- orthorhombic Tl₂ZnCl₄ (thallium zinc chloride) [Pnma]: r2SCAN+rVV10 formation energy -1.33 eV/atom
- (111̄)-oriented monoclinic Ca₂LaYGa₂O₈ surface [P2₁/m]: r²SCAN (remark: may be polar) surface energy 1.38 J/m2
- (010)-oriented monoclinic NaSbO₂ surface [C2/c]: r²SCAN surface energy 0.07 J/m2
- orthorhombic Ta₃W₈N₁₈ (tantalum tungsten nitride) [Amm2], (100) surface: r²SCAN work function 6.89 eV